Simulation summary

Task: estimate the LAK on r2SCAN geometries result for a Ga atom (bonded to 5 O; 3.26 Å from the defect) at interstitial H (charge -1; as a hydroxyl; nearest metals Ga at 2.4 Å, Ga at 2.5 Å, Ga at 2.7 Å, Ga at 3.3 Å and Ga at 3.3 Å) in am-Ga2O3 (remark: such values missed their lab check; a learned potential made the glass; metals trap two of the electrons; includes a lasting rearrangement of the glass).
Answer: ⁷¹Ga quadrupole coupling constant (C_Q) 11.2 MHz

Task: estimate the r²SCAN result for a Ga atom (bonded to 4 O; 3.72 Å from the defect) at interstitial H (charge +1; as a hydroxyl; nearest metals Ga at 2.4 Å, Zn at 2.4 Å, Ga at 2.7 Å, Ga at 2.7 Å and Zn at 2.9 Å) in amorphous oxide of Ga and Zn in the atomic ratio 1:1 (remark: such values missed their lab check; a learned potential made the glass; includes a lasting rearrangement of the glass).
Answer: ⁷¹Ga quadrupole coupling constant (C_Q) -12.1 MHz and asymmetry parameter of the nuclear quadrupole interaction 0.85